{"compound": "LiCrSiO₄", "space_group": "#91", "system": "element: Li, temperature: 1000, vacancies: 4", "method": "PET-OMat corrected by r²SCAN+U, by classical dynamics", "remark": "perhaps an upper limit", "log10 Li self-diffusivity (or upper limit) in MD simulations with a DFT-corrected force field at T = 1000 K and 4% Li-site vacancy concentration [cm²/s]": -6.29}
{"compound": "SrMgBe4N4", "space_group": "P4cc", "method": "HSE06", "formation energy per atom [eV atom⁻¹]": -0.95}
{"compound": "Li2Ga2Ge2Si10Se2S", "space_group": "P-3m1", "method": "r²SCAN+rVV10", "mass density [g/cm³]": 3.25, "E_hull (compound itself excluded from the hull) [meV/atom]": 30, "cohesive energy per atom [eV atom⁻¹]": 4.25}
{"compound": "YNiSi", "space_group": "I41md", "method": "r2SCAN", "bulk modulus B [GPa]": 117}